{"compound": "Zr6NS8O33F9", "space_group": "P1", "method": "DFT-r2SCAN", "bulk modulus [GPa]": 15}
{"compound": "thallium gold selenide TlAuSe", "space_group": "Pnma", "method": "optB86b-vdW", "volume [Å³/atom]": 26.9}
{"compound": "Sr2CoRh2", "space_group": "P-3m1", "method": "DFT-r2SCAN", "bulk modulus [GPa]": 34}
{"compound": "MgCdGe2P4", "space_group": "P222_1", "method": "DFT-HSE06", "volume [Å³/atom]": 22.2}
{"compound": "zinc aluminum oxide Zn2Al2O5", "space_group": "Pmc2_1", "method": "DFT-r2SCAN", "density [g/cm³]": 5.04, "energy above competing phases [meV/atom]": 69, "cohesive energy [eV/atom]": 5.25}
{"compound": "magnesium manganese tantalum selenide MgMnTa2Se6", "space_group": "P3", "method": "r²SCAN+rVV10", "remark": "the magnetic order is undecided", "largest atomic moment [μB]": 4.39, "magnetisation [T]": 0.13, "size of the spin polarisation at Fermi level [%]": 22, "lead of parallel spins over the best other order [meV per magnetic atom]": -2}
{"compound": "Au2Ga2SiO4", "space_group": "P1", "method": "DFT-r2SCAN", "volume [Å³/atom]": 14.4}
{"compound": "strontium nickel oxide Sr3NiO4", "space_group": "Pmmn", "method": "r²SCAN+U", "density [g/cm³]": 5.37, "energy above competing phases [meV/atom]": 37}
{"compound": "cerium thulium oxide CeTm2O4", "space_group": "I4/mmm", "method": "r²SCAN+U", "remark": "4f moments left out; the magnetic order is undecided", "largest atomic moment [μB]": 1.10, "magnetisation [T]": 0.16, "size of the spin polarisation at Fermi level [%]": 42, "lead of parallel spins over the best other order [meV per magnetic atom]": 0.0}
{"compound": "SrCO3 (strontium carbonate)", "space_group": "P6_2", "method": "DFT-r2SCAN", "density [g/cm³]": 2.48, "energy above competing phases [meV/atom]": 217, "cohesive energy [eV/atom]": 5.83, "experimental value": "SrCO3 (strontianite, Pnma): density = 3.7 g/cm³"}
{"compound": "K5NaHg3PbSn2", "space_group": "Amm2", "system": "(120) surface", "method": "r²SCAN+rVV10", "surface energy [J/m2]": 0.40}
{"compound": "Cu2SiO3", "space_group": "Cmcm", "method": "DFT-r2SCAN", "volume [Å³/atom]": 14.0}